Calculated properties

zirconium adatom on palladium (111) / PBEsol / shortest distance to an Pd atom at the transition state of the lowest-barrier hop 2.33 Å / height above the topmost atom of the clean surface at the saddle point of the lowest-barrier hop 1.68 Å / q_Bader(TS), lowest-barrier hop 1.40 e / magnitude of the adatom's Hirshfeld magnetic moment (spin only) at the easiest hop's transition state 0.00 Bohr magnetons
Co/Pd(2 ML)/Ru(0001) (single adatom, pseudomorphic film) / r2SCAN+rVV10 (remark: the added element's arrangement is assumed) / d_min(adatom–Pd) at the lowest-energy adsorption site 2.40 Å / adatom z coordinate at its ground-state site, with the clean surface's topmost atom at z = 0 1.82 Å / q_Bader at the most stable adsorption site 0.53 e / Hirshfeld spin moment (absolute value) of the adsorbed atom at its global-minimum adsorption site 2.56 Bohr magnetons / E_hcp − E_fcc -0.022 eV